crystal & space group & system & functional & remark & result \\
\hline
tetragonal SrAg$_{2}$SnSi & #107 & - & HSE06 & - & near-Fermi-level density of states (DOS, window half-width ≈ 0.2 eV) 0.284 states/eV per atom \\
hexagonal LaSeF & #194 & - & PET-MAD-S 1.6 (machine-learned potential) & - & average κ$_{L}$ at 300 K 4.403 W/m-K; phonon thermal conductivity κ$_{ph}$ in the plane normal to c at 300 K 4.637 W/m-K; lattice contribution to the c-axis thermal conductivity at 300 K 3.936 W/m-K; average lattice thermal conductivity of the isotopically pure crystal at 300 K 4.495 W/m-K \\
W3Cu & Pm-3n & - & LDA & - & average volume per atom 14.3 Å^3/atom \\
monoclinic Hf$_{3}$ZrTa$_{2}$Nb$_{2}$Ge$_{4}$ & #5 & - & PBEsol & - & near-Fermi-level density of states (DOS, window half-width ≈ 0.4 eV) 0.490 states/eV per atom; maximum phonon frequency at Γ (simulation cell) 282.4 1/cm; ΔH$_{mix}$ relative to Zr$_{2}$TaNbGe$_{2}$ (Immm) and Hf$_{2}$TaNbGe$_{2}$ (Immm) 0.289 meV atom⁻¹ \\
tetragonal CaAg$_{2}$SnTe$_{4}$ & #121 & - & PBEsol & - & conduction-band effective mass 0.11 m0 \\
tetragonal MgAg$_{2}$GeSe$_{4}$ & #82 & +0.8% axial strain in the [100] direction & r2SCAN+D3(BJ)-ATM & - & average volume per atom 25.5 Å^3/atom \\
TaIrRhZn & I-4m2 & +1.5% uniaxial strain along [001], other dimensions held & HSE06 & - & wavenumber of the lowest-lying optical phonon at the Brillouin zone centre (negative if imaginary) 126.3 1/cm \\
tetragonal MgZn$_{2}$SSe$_{2}$ & #119 & - & BEEF-vdW & - & Debye temperature from elastic constants 277.7 K \\
trigonal In$_{2}$GaAs$_{2}$Sb & #164 & - & PBEsol+D3 & doubtful: it includes the strain energy of another functional's geometry & enthalpy of formation -0.04 eV per atom \\
K3AlGa2O6 & C2/m & - & r2SCAN & - & Voigt–Reuss–Hill shear modulus 72.51 GPa; Hill Young's modulus E$_{H}$ 183.4 GPa; ν$_{H}$ 0.265; longitudinal sound velocity v$_{l}$ (polycrystalline) 7.120 km s⁻¹; polycrystalline transverse sound velocity 4.028 km s⁻¹ \\
CsRbNa2S2 & P4mm & - & PBEsol+D4 & - & conduction-band effective mass 0.28 m0 \\
cubic HfIrSn & #216 & - & vdW-DF2 & - & enthalpy of formation -0.64 eV per atom \\